{"compound": "Ruddlesden-Popper form of Ca₂ZrO₄", "system": "stress-free, space group Pbca", "method": "DFT-PBEsol", "remark": "not checked against measurements", "lowest zone-center optical phonon frequency of the 28-atom cell without LO-TO splitting [cm⁻¹]": 80, "maximum optical phonon frequency at Γ (28-atom cell, LO–TO splitting neglected) [cm⁻¹]": 722}
{"compound": "OH-terminated MgO(111) (initial bridging hydroxyl density 13.1 nm⁻²) with 13.1 OH/nm² exchanged for Cl", "system": "in-plane supercell area: 0.92 nm2", "method": "HSE06//r2SCAN+rVV10", "remark": "a rebuilt layer, which a real surface needn't reach", "vacuum level offset between the modified and unmodified surfaces (modified minus unmodified), referenced to the bulk-like region of the slab [eV]": 3.91}